Computed values

SiO2-covered Si3N4, Si dangling bond (backed by three N) with B in place of the Si (charge -2; 6.6 Å into the amorphous Si3N4 from the interface; nearest its centre are B at 0.0 Å, N at 1.5 Å and N at 1.5 Å) in a stack; PBEsol on HSE06 geometries (remark: atoms' shifts narrowly missed their lab check; one small model of the interface; its carriers may lie in a trap of the stack's own); initial-state N 1s binding-energy shift caused by the defect (one atom 3.4 Å from the defect's centre, the lower in value of 2 sorts there) -0.89 eV; initial-state N 1s binding-energy shift caused by the defect (one atom 3.4 Å from the defect's centre, the higher in value of 2 sorts there) -0.72 eV; initial-state Si 2p binding-energy shift caused by the defect (one atom 3.5 Å from the defect's centre) -0.74 eV; initial-state Si 2p binding-energy shift caused by the defect (one atom 3.8 Å from the defect's centre) -0.84 eV
N_O defect near the interface between amorphous Al2O3 and the amorphous InGa3Zn2O8 beneath it, 6.3 Å into the amorphous InGa3Zn2O8 from interface 1, at a site bonded to 1 Ga + 2 In + 1 Zn, Fermi level at the VBM of amorphous InGa3Zn2O8, against N2 molecules and O2 molecules; HSE06 (remark: one site in one model; includes a wider rearrangement of the stack; not converged with the cell's size; an unsure charge correction; not checked against measurements); formation energy (charge +5) -7.16 eV; formation energy (charge +3) -2.77 eV
alpha-Ga2O3 in R-3c, interstitial Au, in the growth that favours it most, with chemical potentials relative to the elements of 0 eV for Au; r2SCAN with HSE06 band edges (remark: a lower state may be missing; an unsure finite-size correction; the guest may have taken a host atom's site; not checked against measurements); formation energy with Fermi level at valence band top (charge +5) -2.87 eV; formation energy with Fermi level at valence band top (charge +4) -1.75 eV; formation energy with Fermi level at valence band top (charge +3) -0.09 eV; formation energy with Fermi level in mid gap 6.87 eV
the gas-phase abstraction Cu(Me-amd) + H → Cu(CH3NC(CH2)NCH3) + H2, Me-amd: N,N'-dimethylacetamidinate; r2SCAN-D4//ωB97X-D3(BJ) (remark: the same calculation in ωB97M-V missed its lab check on transition metals' reaction enthalpies); reaction enthalpy at 298 K -50.7 kJ/mol
magnesium oxide (MgO) in #225, Au-for-Mg substitution, charge 0, spin 1/2, about D4h symmetry, nucleus: Au with 6 O at 2.19 to 2.37 Å, part of the defect and with the most spin; HSE06 (remark: transition-metal guests' couplings missed their lab check; the orbital term is left out, and may be large); isotropic ¹⁹⁷Au hyperfine coupling a -192 MHz; axial ¹⁹⁷Au hyperfine coupling b (A∥ = a + 2b) -24.9 MHz
ordered Hf0.5Zr0.5O2 in #7, complex of a H interstitial defect and a W-for-Hf substitution, polar orthorhombic phase, Hf and Zr in alternate (001) planes, charge -1, spin 1, about C1 symmetry, nucleus: Zr with 7 O at 2.04 to 2.26 Å, 3.41 Å from the atom with the most spin; HSE06 (remark: hardly checked against measurements for such a metal; the isotropic part lacks core polarization); axial ⁹¹Zr hyperfine coupling b (A∥ = a + 2b) -0.44 MHz
vacuum-separated ZrO2 (110) slab containing 6 cation planes and constructed from the tetragonal structure (space group P42/nmc), planes indexed using lattice constants 3.6, 3.6, 5.2 Å, after adsorption of 1 HF on each face of the 26 Å² cell; HSE06 on r2SCAN+rVV10 geometries (remark: not checked against measurements; the bare film is only metastable; it may have no barrier to the lower form; only metastable); energy change from the bare film (per HF taken up, negative if favorable) -2.136 eV
In-adatom-stabilized clean InN(0001)-(2×2) surface, reaction NH3(g) → NH2* + H* (dissociative adsorption; NH2 goes to the In rest atom and H to the In adatom) at an adatom and the nearest rest atom (bare In and bare In), 1.30 nm² simulation cell; HSE06-D3(BJ)//r2SCAN+rVV10 (remark: not checked against measurements; its electronic state is in doubt; the path was followed in a higher electronic state); reaction energy (from the separated reactants to the product) -1.49 eV
gaseous SbH2(SMe), name: dihydrido(methanethiolato)antimony; G0W0@ωB97X-D3(BJ)//ωB97X-D3(BJ) (remark: not checked against measurements); binding energy of occupied level 2 (counted from the highest, with levels of like energy grouped) 9.7 eV; binding energy of occupied level 3 (counted from the highest, with levels of like energy grouped) 10.8 eV; binding energy of occupied level 4 (counted from the highest, with levels of like energy grouped) 12.3 eV; binding energy of occupied level 5 (counted from the highest, with levels of like energy grouped) 13.1 eV; binding energy of occupied level 6 (counted from the highest, with levels of like energy grouped) 15.0 eV; binding energy of occupied level 7 (counted from the highest, with levels of like energy grouped) 17.9 eV
cadmium selenide (CdSe) in #216, (111) CTB, rotation twin, repeat distance 36 Å along the normal; HSE06 on r2SCAN geometries (remark: not checked against measurements); theoretical band gap without the fault 1.486 eV
thermal ALD of Ni on Ni(111) from Ni(tmeda)Cl2, then chd, doses: 10 Pa for 2 s then 100 Pa for 10 s, with 5 s purges, chd: 1,3-cyclohexadiene, tmeda: tetramethylethylenediamine; a mean-field microkinetic model on rev-vdW-DF2 (worse than guessing on published processes) (remark: this model missed its lab check; the model has no sink for the precursor's carbon, so any that stays limits growth; self-limited growth, with solid C favoured); net Ni growth per cycle (300 °C) 0.35 atoms/nm²
Al2O3(0001) (α phase, clean surface), surface Al atom (bonded to 5 O; 1.7 Å below the adsorbate-free surface's top heavy atom) beside the adsorbed product of the step WF5* → WF4* + F* (earlier: WF6 dissociates at its bond to F), areal coverage of 0.73 per square nanometer; r2SCAN ΔSCF on r2SCAN+rVV10 geometries (remark: its lab check passed, but had no case like this; its calibration, in a metal, may not carry over; the product may have lower forms); core-level Al 2p3/2 binding energy (from the vacuum level of the adsorbate-free surface, calibrated to one measured line) 79.55 eV
reaction Co(CH2CHCH2)(CO)3* → Co(CH2CHCH2)(CO)2* + CO* on Si-terminated CoSi2(111) precovered with 5.4 CH3 per nm², periodic surface cell of 1.49 square nanometres; rev-vdW-DF2 (remark: this method missed its lab check on clean surfaces' barriers; the surface itself rearranges; only an estimate, as no saddle converged; it binds differently on the clean surface); energy of the transition state less that on the clean surface, both relative to the gas -0.35 eV
bare Rh(111), band of the bend of CH bonded to two C and Rh (mixed with the in-plane vibration of H bonded to three Rh; the 6th highest in wavenumber of 6 such; 5 modes per cell) at the reacting site before the step C5H5* + H* → CpH (earlier: CpH dissociates at a bond to H), 1.0 nm² cell; r2SCAN+rVV10 (remark: such values missed their lab check in r2SCAN+rVV10); harmonic wavenumber of the band's lowest mode 766 cm-1; harmonic wavenumber of the band's highest mode 802 cm-1
a-InGaZnO (In:Ga:Zn = 1:2:1), O atom (bonded to 3 Ga and 1 Zn; to 2 Ga and 1 Zn without the defect; 3.84 Å from the defect) at interstitial H (charge +1; as a hydroxyl; nearest metals Ga at 2.5 Å, Ga at 2.5 Å, Zn at 2.9 Å, In at 3.0 Å and In at 3.9 Å); r²SCAN (remark: not checked against measurements; a learned potential made the glass; without the cell's charged background, about 0.2 eV higher per unit of positive charge; with the core hole its sign may differ); initial-state O 1s binding-energy shift (relative to its element's mean in the defect-free film) -0.17 eV; initial-state O 1s binding-energy shift (relative to the same atom without the defect) 0.12 eV
a-InGaZnO4, H atom (neighbours In at 1.84 Å (which has 4 O), In at 1.96 Å (5 O); nearest O at 2.62 and 2.68 Å) at an O vacancy holding two H (charge 0; as one H on metal and a hydroxyl; the missing O was bonded to 3 In; nearest metals In at 2.0 Å, In at 2.2 Å, In at 2.3 Å, Zn at 3.0 Å and In at 3.2 Å); r²SCAN (remark: such values missed their lab check, which had only other elements; a learned potential made the glass; includes a lasting rearrangement of the glass); quadrupole coupling C_Q of ²H 0.060 MHz; field-gradient asymmetry η 0.17
the gas-phase abstraction Zn(CH3)2 + Cl → Zn(CH2)(CH3) + HCl; ωB97M-V//ωB97X-D3(BJ) (remark: this method missed its lab check on activation energies; the saddle lies below the separated products); activation enthalpy at 298 K (from separated reactants, doublet path) -20.8 kJ/mol
the gas-phase reaction Hf(MeCp)2(CH3)2 + cyclo[CH2SiH2CH2SiH2] → Hf(CH2SiH2CH2SiH2(cyclo[CHCHCHCHC(CH3)]))(MeCp)(CH3)2, second reactant: a molecular model of a carbosilane ring of two Si; surface modeled: a low-k organosilicate; transition-state theory with Eckart tunneling on PW6B95-D3(BJ)//ωB97X-D3(BJ) (remark: not checked against measurements; another of the model's groups binds in the highest saddle, which may lie too low; part of the path wasn't followed, so the barrier may be higher); log10 of the rate constant in cm³ molecule⁻¹ s⁻¹ (100 °C, high-pressure limit) -44.2; log10 of the rate constant in cm³ molecule⁻¹ s⁻¹ (200 °C, high-pressure limit) -38.3; log10 of the rate constant in cm³ molecule⁻¹ s⁻¹ (300 °C, high-pressure limit) -34.4; log10 of the rate constant in cm³ molecule⁻¹ s⁻¹ (400 °C, high-pressure limit) -31.7
an N dangling bond (backed by two Si) with added H near the interface of Si3N4 on the polar faces of Al0.25Ga0.75N, 4.6 Å into the amorphous Si3N4 from interface 2, the N face, (000-1), of Al0.25Ga0.75N against Si3N4; r²SCAN (remark: one site in one model; a lower structure may be missing; the defect moves or rebonds away from this site; not checked against measurements); binding energy (positive if bound) relative to interstitial H 5.7 Å into the amorphous Si3N4 (Fermi level at the CBM of Al0.25Ga0.75N) 0.01 eV
clean (10-10) face of ZnO in the wurtzite structure, etch step *ZnBr + *O + HBr(g) → *ZnBr-Br + *O-H, where Br is shared with Zn (HBr splitting its H-Br bond; once the site has reacted with 1 HBr), lateral cell size: 1.34 nm²; RPBE//r2SCAN+rVV10 (remark: not checked against measurements); reaction energy (from the separated reactants to the product) -1.59 eV
fluorinated monoclinic HfO2(-111), with 18.3 F per nm², ligand transfer F* + B(OCH3)3 → OCH3* + BF(OCH3)2, which hands OCH3 to a top Hf atom (originally bonded to 5 F and 3 O), 1.31 nm² cell; RPBE//r2SCAN+rVV10 (remark: r2SCAN+rVV10 missed its lab check on barriers; a higher saddle may lie on the way; other bonds change too; the barrier may be largely the molecule's release from another site; the starting site has a lower form; the surface is metastable, as it has a lower form); reverse barrier (from the adsorbed products) 0.01 eV
pristine Ru(0001), one impact of a neutral 75 eV Ar atom, at normal incidence, aiming point 0.1 Å from the highest Ru atom, line of incidence 0.10 Å from surface Ru and 1.48 Å from Ru at a depth of 2.0 Å, substrate at 0 K; r2SCAN molecular dynamics (remark: one trajectory, not a mean); kinetic energy of the atoms that stay (at the run's end, after 564 fs) 7.52 eV; gain in potential energy (at the run's end, after 564 fs) 17.10 eV; energy carried off by the damping that stands for the surrounding solid (at the run's end, after 564 fs) 32.47 eV
niobium in place of an tungsten atom in amorphous Ru46W28N26, mean of the per-site values; PBEsol on r2SCAN geometries (remark: not checked against measurements; a learned potential made the glass; only 2 sites gave a value; sites were chosen for an easy hop of the host's atom); binding energy to a neighbouring W vacancy (positive if they attract) -0.18 eV; barrier to hop into a neighbouring W vacancy 0.91 eV; activation energy of the vacancy hop relative to W's own (barrier difference less binding) -0.20 eV
gas-phase reaction Ru(acac)2(CO) + SiH3NHSiH3 → RuH(N(SiH3)2)(acac)2(CO), second reactant: a molecular model of an imide bridge; surface modeled: silicon nitride; acac: acetylacetonate; ωB97X-D3(BJ); activation entropy at 298 K and 1 bar (from separated reactants, singlet path) -209.6 J/(mol K); zero-point contribution to the activation enthalpy (from separated reactants, singlet path) -0.4 kJ/mol
hexagonal lanthanum oxide in #164, complex of an O-site vacancy and a F-for-O substitution, charge-state-specific ground-state geometry; HSE06 (remark: the spin is unsure; not checked against measurements); relaxation volume (charge -2, Fermi level at the valence band top) 10.2 Å³; relaxation volume (charge -2, Fermi level at the conduction band bottom) 8.6 Å³
NH2O⁻-induced Si–H bond rupture in Si(SiH3)F2-H (a molecular model of silicon) in aqueous media, 3 additional explicit H₂O, etchant at 1 mol L⁻¹, associative reaction path; ωB97M-V/SMD//B3LYP-D4 (remark: this method missed its lab check; in ωB97M-V/SMD it lies below a neighboring minimum, so is no barrier from that side); Gibbs energy of the first transition state relative to the separated reactants (Si-O forms and H transfer, 25 °C) 20.4 kJ/mol
Ta_3 cluster on β-Si3N4(10-10) with 4.5 NH2 and 4.5 NH groups per nm², before reaction with the surface; rev-vdW-DF2 (remark: the same calculation in r2SCAN+rVV10 missed its lab check; may include a change of the surface itself; rests on an intact structure that is metastable against reacting with the surface; the flat form isn't level); energy of the heaped or upright form less the flat-lying form 0.90 eV
amorphous In-Ga-Zn oxide (In:Ga:Zn = 2:1:3), O atom (bonded to 2 In and 2 Zn; 2.67 Å from the defect) at an O vacancy holding two H (charge 0; as two H on metals; the missing O was bonded to 4 In; nearest metals In at 2.2 Å, In at 2.3 Å, In at 2.4 Å, In at 2.8 Å and Zn at 3.0 Å); HSE06 on r2SCAN geometries (remark: such values missed their lab check; a learned potential made the glass); quadrupole coupling C_Q of ¹⁷O -1.76 MHz
SiH2I2 + CH3SH → SiH2ISCH3 + HI (gas-phase protonolysis); r2SCAN-D4//ωB97X-D3(BJ) (remark: the same calculation in ωB97M-V missed its lab check on activation energies; part of the path wasn't followed, so the barrier may be higher); activation enthalpy at 298 K (from separated reactants, singlet path) 50.1 kJ/mol
diamond cubic silicon, complex of a Ni interstitial defect and substitutional B, charge 0, spin 1/2, about Cs symmetry, nucleus: Si with 1 B at 2.17 Å, 3 Si at 2.38 to 2.42 Å and 1 Ni at 2.54 Å, 2.54 Å from the atom with the most spin; r2SCAN on HSE06 geometries (remark: another electronic state than HSE06's; the isotropic part lacks core polarization); isotropic ²⁹Si hyperfine coupling a -10.6 MHz; axial ²⁹Si hyperfine coupling b (A∥ = a + 2b) -3.01 MHz
one Ag atom on free-standing monolayer 1H-WSe2 with one W vacancy; HSE06+rVV10 on r2SCAN+rVV10 geometries (remark: not checked against measurements; leaving the opening costs more); barrier to pass through the sheet from its deepest site 0.07 eV
amorphous In-Ga-Zn oxide (In:Ga:Zn = 1:3:2), Ga atom (with a share of the trapped electrons; neighbours O at 1.84, 1.85 and 1.90 Å; nearest metal Ga at 2.66 Å; 1.54 Å from the defect) at an O vacancy (charge 0; the missing O was bonded to 2 Ga and 1 Zn; nearest metals Ga at 1.5 Å, Ga at 1.6 Å, Zn at 1.9 Å, Ga at 3.5 Å and Zn at 3.5 Å); r²SCAN (remark: such values missed their lab check; a learned potential made the glass); quadrupole coupling C_Q of ⁷¹Ga 8.0 MHz; field-gradient asymmetry η 0.54